Calculated properties

r²SCAN+rVV10 on rev-vdW-DF2 geometries gives an ordered monolayer of the carboxylic acid C5H10O2 (R-COOH → RCOO* + ½ H2, R = butyl) on bare RuAl(110) surface (remark: not checked against measurements; r2SCAN+rVV10's magnetism here may be an artefact; a small difference, which magnifies errors) a ΔE_rxn per additional molecule for a coverage change from 3.19 to 3.99 nm⁻² (exothermic if negative) of -1.4 eV and a ΔE_rxn per additional molecule for a coverage change from 3.99 to 5.32 nm⁻² (exothermic if negative) of -1.7 eV.

r²SCAN+rVV10 on rev-vdW-DF2 geometries predicts that an ordered monolayer of the phosphonic acid C11H26NO3P (R-PO(OH)2 → RPO3H* + H*, R = 11-aminoundecyl, H* on a surface anion) on adsorbate-free monoclinic ZrO2(-111) surface (remark: not checked against measurements; a small difference, which magnifies errors; at one density or more, a proton has passed between the heads, so the equation gives their average form; at one density or more, protons moved, so the layer isn't quite the equation's product) has a ΔE_rxn per additional molecule for a coverage change from 2.25 to 4.51 nm⁻² (exothermic if negative) of -2.8 eV.

BEEF-vdW on rev-vdW-DF2 geometries gives an ordered monolayer of the phosphonic acid C8H19O3P (R-PO(OH)2 → RPO3H* + H*, R = octyl, H* on a surface anion) on bare tetragonal SrTiO3(001), SrO-ended (remark: not checked against measurements; a small difference, which magnifies errors) a ΔE_rxn per additional molecule for a coverage change from 3.30 to 4.95 nm⁻² (exothermic if negative) of -1.9 eV.

rev-vdW-DF2 gives an ordered monolayer of the phosphonic acid C2H7O3P (R-PO(OH)2 → RPO3H* + ½ H2, R = ethyl) on pristine Pt(111) (remark: not checked against measurements; a small difference, which magnifies errors; at one density or more, includes a rearrangement of the surface) a ΔE_rxn per additional molecule for a coverage change from 4.28 to 5.00 nm⁻² (exothermic if negative) of -0.7 eV.

BEEF-vdW on rev-vdW-DF2 geometries gives an ordered monolayer of C6H6O (R-OH → RO* + H*, R = phenyl, H* on a surface anion) on bare GeO2(110) in the rutile structure (remark: not checked against measurements; sensitive to the slab's thickness; a small difference, which magnifies errors; at one density or more, protons moved, so the layer isn't quite the equation's product) a ΔE_rxn per additional molecule for a coverage change from 3.74 to 4.20 nm⁻² (exothermic if negative) of -0.5 eV.

r²SCAN+rVV10 on rev-vdW-DF2 geometries predicts that an ordered monolayer of the alcohol C12H26O (R-OH → RO* + H*, R = dodecyl, H* on a surface anion) on bare TiO2(110) in the rutile structure (remark: not checked against measurements; sensitive to the slab's thickness; a small difference, which magnifies errors; at one density or more, protons moved, so the layer isn't quite the equation's product) has a ΔE_rxn per additional molecule for a coverage change from 2.61 to 3.49 nm⁻² (exothermic if negative) of -2.5 eV.